{"formula": "Pr10Mn3Sb3", "sg": "P-62m, no. 189", "xc": "DFT-PBE", "formation energy from the elements [eV atom⁻¹]": -0.3}
{"formula": "Na2SO", "sg": "P31m", "xc": "DFT-PBEsol", "remark": "doubtful: it includes the strain energy of another functional's geometry", "formation energy from the elements [eV atom⁻¹]": -1.0}
{"formula": "TiMo2PtTe8", "sg": "Pmm2, no. 25", "xc": "DFT-r2SCAN", "remark": "doubtful: it includes the strain energy of another functional's geometry", "formation energy from the elements [eV atom⁻¹]": -0.4}
{"formula": "Ga2AlSb3", "sg": "P3m1", "xc": "DFT-PBE", "remark": "doubtful: it includes the strain energy of another functional's geometry", "formation energy from the elements [eV atom⁻¹]": -0.2}